Simulation summary

Calculations on surface decomposition of CH$_{3}$N* to CH$_{3}$* + N* on the Al termination of NiAl(100) with RPBE//rev-vdW-DF2 yield a forward barrier E$_{a}$,fwd, referenced to the adsorbed reactant of 1.74 eV.
Calculations on the reaction Co(tmeda)Cl2* → Co(CH3N(CH2)CH2CH2N(CH3)CH3)Cl2* + H* on Si-terminated CoSi2(111) precovered with 8.1 Cl per nm² (1.49 nm² cell, tmeda: tetramethylethylenediamine) with rev-vdW-DF2 (remark: this method missed its lab check on clean surfaces' barriers; the surface itself rearranges; the barrier may be far too high, as the path may not begin at the reactant's lowest pose) yield a forward barrier E$_{a}$,fwd, referenced to the adsorbed reactant of 2.42 eV.
With optB88-vdW//rev-vdW-DF2, we obtain for Al(CH$_{3}$)$_{3}$* dissociation to Al(CH$_{3}$)$_{2}$* + CH$_{3}$* on CH$_{3}$-precovered Rh(211) (7.5 CH$_{3}$ nm⁻²) (supercell area of 1.07 nm²) (remark: the same calculation in rev-vdW-DF2 missed its lab check on clean surfaces' barriers; an adsorbed state may be short-lived; it may split as it lands; the layer rearranges into a higher form than its reference, and a lower one may exist) a forward barrier E$_{a}$,fwd, referenced to the adsorbed reactant of 1.25 eV.
With optB88-vdW//rev-vdW-DF2, we obtain for the reaction Pt(CO)2* → Pt(CO)* + CO* on Pt(111) (remark: the same calculation in rev-vdW-DF2 missed its lab check) a forward barrier E$_{a}$,fwd, referenced to the adsorbed reactant of 0.13 eV.
Calculations on the reaction Ru(hfac)2(CO)2* → Ru(hfac)(CO)2* + hfac* on Ru(0001) precovered with 23.9 B per nm² (1.59 nm² cell, hfac: hexafluoroacetylacetonate) with r2SCAN+rVV10//rev-vdW-DF2 (remark: the same calculation in rev-vdW-DF2 missed its lab check on clean surfaces' barriers; the surface itself rearranges; the search may have missed a lower arrangement of the layer; only an estimate, as no saddle converged) yield a forward barrier E$_{a}$,fwd, referenced to the adsorbed reactant of 1.15 eV and a saddle-point energy with respect to the gaseous reactant of -0.21 eV.
With rev-vdW-DF2, we obtain for the reaction SiH3CH3* → SiH2CH3* + H* on Si-terminated C54-TiSi2(111) precovered with 5.9 I per nm² (1.36 nm² cell) (remark: this method missed its lab check on clean surfaces' barriers; the layer has a lower arrangement that the search missed; the layer rearranges into a higher form than its reference, and a lower one may exist) a forward barrier E$_{a}$,fwd, referenced to the adsorbed reactant of 0.75 eV and a saddle-point energy with respect to the gaseous reactant of 0.41 eV.
With rev-vdW-DF2, we obtain for the reaction IrCp(CO)2* → IrCp(CO)* + CO* on Ir(111) precovered with 5.0 O per nm² (supercell area of 1.61 nm²) (remark: this method missed its lab check on clean surfaces' barriers; an adsorbate's ring lies on the surface, and has nearly left its metal) a forward barrier E$_{a}$,fwd, referenced to the adsorbed reactant of 0.54 eV.
Calculations on CH$_{3}$CH(CH$_{3}$)OH* dissociation to CH$_{3}$CH(CH$_{2}$)OH* + H* on O/Mo(110) with 10.7 O atoms/nm² (supercell area of 1.12 nm²) with RPBE//rev-vdW-DF2 (remark: the layer has a lower arrangement that the search missed; the barrier may be too high, as the path starts above the reactants' lowest state) yield a forward barrier E$_{a}$,fwd, referenced to the adsorbed reactant of 1.88 eV and a change in transition-state energy from the clean surface, with both energies relative to the gas of 0.77 eV.
With r2SCAN+rVV10//rev-vdW-DF2, we obtain for the reaction HfH(NH2)* → HfH* + NH2* on Hf/N-terminated HfN(100) (remark: the same calculation in rev-vdW-DF2 missed its lab check) a forward barrier E$_{a}$,fwd, referenced to the adsorbed reactant of 1.41 eV.
With rev-vdW-DF2, we obtain for the reaction Al(dmap)Cl* → Al(dmap)* + Cl* on Al-terminated Ni2Al3(10-11) (dmap: 1-dimethylamino-2-propoxide) (remark: this method missed its lab check; an earlier saddle may be higher) a forward barrier E$_{a}$,fwd, referenced to the adsorbed reactant of 0.39 eV.
With rev-vdW-DF2, we obtain for the reaction Cu(hfac)(cod)* → Cu(hfac)* + cod* on Al-terminated θ-CuAl2(001) precovered with 3.8 C2H5 per nm² (1.83 nm² cell, cod: 1,5-cyclooctadiene, hfac: hexafluoroacetylacetonate) (remark: this method missed its lab check on clean surfaces' barriers; the layer rearranges into a higher form than its reference, and a lower one may exist; an adsorbed state may be short-lived; it may split as it lands; the surface itself rearranges; further bonds break past the saddle) a forward barrier E$_{a}$,fwd, referenced to the adsorbed reactant of 0.51 eV.
Calculations on the reaction Al(N(CH3)2)F* → AlF* + N(CH3)2* on Al/Ru-terminated RuAl(110) with optB88-vdW//rev-vdW-DF2 (remark: the same calculation in rev-vdW-DF2 missed its lab check) yield a forward barrier E$_{a}$,fwd, referenced to the adsorbed reactant of 0.48 eV.
With optB88-vdW//rev-vdW-DF2, we obtain for the reaction Zr(CH3O)(MeCp)(CH3)* → Zr(CH3O)(MeCp)* + CH3* on Al-terminated D023-ZrAl3(110) (remark: the same calculation in rev-vdW-DF2 missed its lab check) a forward barrier E$_{a}$,fwd, referenced to the adsorbed reactant of 0.28 eV.
Calculations on AlH(CH$_{3}$)$_{2}$* → AlH(CH$_{3}$)* + CH$_{3}$* on CH$_{3}$-precovered (8.6 nm⁻²) Al/Sc-terminated Al$_{3}$Sc(111) (supercell area of 1.16 nm²) with rev-vdW-DF2 (remark: this method missed its lab check on clean surfaces' barriers) yield a forward barrier E$_{a}$,fwd, referenced to the adsorbed reactant of 1.50 eV and a saddle-point energy with respect to the gaseous reactant of 0.92 eV.
Calculations on Cu(C$_{2}$H$_{5}$)* → Cu(C$_{2}$H$_{4}$)* + H* on η2-CuAl(001) (Al/Cu-terminated, axis convention b < c < a) with optB88-vdW//rev-vdW-DF2 (remark: the same calculation in rev-vdW-DF2 missed its lab check; the barrier may be too low, as DFT didn't follow the whole path) yield a forward barrier E$_{a}$,fwd, referenced to the adsorbed reactant of 1.04 eV.
With RPBE//rev-vdW-DF2, we obtain for the reaction Mo((CH3)3CN)2* → Mo(CH3C(CH2)(CH3)N)((CH3)3CN)* + H* on Mo/Si-terminated tetragonal MoSi2(110) a forward barrier E$_{a}$,fwd, referenced to the adsorbed reactant of 1.89 eV.